First-principles data

Crystal	System	Functional	Remark	E_b relative to 3 isolated H atoms (E_b > 0 if bound), E_F at the conduction band minimum of Si [eV]
a Si vacancy with added 3 H near the interface of Si3N4 on Si(001)	3.8 Å into the Si from interface 1	HISS	one site in one model; the defect moves or rebonds away from this site; includes a wider rearrangement of the stack; not checked against measurements	8.76